Calculated properties

Compound	Space group	System	Theory	Remark	Result
In2Al4P3Bi3	P3m1	-	r2SCAN	-	volume per atom 28 Å³/atom
Mn₂Fe₂Pt₃	Cm	using the Mn₂Fe₂Co₃ cell parameters	PBEsol	doubtful: a control may not isolate what it is meant to, or may not be quite as described	magnetic moment 0.1 μB/atom
Ca₂BiNbO₆	C2/m	-	PBEsol	-	directional harmonic mean hole mass ⟨1/m_h*⟩⁻¹ 0.527 mₑ
YbScRh₂Te₂	P4̄m2	-	r2SCAN	-	volume per atom 22 Å³/atom
TaNb₂Mo₈	C2/m	-	PET-OMat-S (machine-learned potential)	-	volume per atom 16 Å³/atom
Ni₃Au₄	I4/mmm	-1.2% axial strain in the [100] direction	r2SCAN	-	magnetic moment 0.2 μB/atom
In2Ge2O7	Fd-3m	+1.5% biaxial strain in the (111) plane	PBEsol	doubtful	directional harmonic mean hole mass ⟨1/m_h*⟩⁻¹ 1.843 mₑ
Sn₃Br₂I₄	P3̄m1	under 4 GPa pressure	HSE06	-	calculated lowest direct bandgap 1.894 eV
Hf₂Pt₂GaBi	P4̄m2	-	r2SCAN	-	directional harmonic mean hole mass ⟨1/m_h*⟩⁻¹ 0.310 mₑ; modulus of rigidity (Hill average) 61.40 GPa; modulus of elasticity (Hill average) 161.8 GPa; elastic modulus C11 237.5 GPa; elastic modulus C12 89.27 GPa
K₄CuBr₅	R3m	-	PBEsol	-	volume per atom 40 Å³/atom
NiPtTe₁₀	C2/m	+1% (001) biaxial strain	HISS	-	mean density of states in a window of roughly ±0.4 eV centred on E_F 0.282 states/eV per atom
PbBeZn2Te4	P3m1	-	HSE06	-	ρ 5.791 g/cm3; average distance from each atom to its closest neighbor 2.633 Å; a-axis length 4.265 Å; c lattice constant 15.61 Å; mean first-shell distance ⟨R⟩ for the Te site 2.611 Å
AuSnP	C2	using the AuSnAs cell parameters	r2SCAN	-	average distance from each atom to its closest neighbor 2.466 Å; mean bond length between the P site and its 4 nearest neighbours 2.476 Å
La₃LuSc₂O₉	P3m1	-3% biaxial strain parallel to (0001), zero out-of-plane strain	r2SCAN	-	E_strain 32.83 meV atom⁻¹; average in-plane stress (tensile positive) -12.77 GPa
SrPb5Te6	C2/m	-1.5% biaxial strain in the (001) plane	PBEsol	doubtful	directional harmonic mean hole mass ⟨1/m_h*⟩⁻¹ 0.188 mₑ
Ba₂WTiO₆	Fm3̄m	-	HSE06	-	heat of formation -2.8 eV/atom